Simulation summary

Al4CuIrRu2 [Pmmm], (100) biaxial strain, ε = +0.75% / SevenNet-l3i5 (machine-learned potential) / volume 13 Å³/atom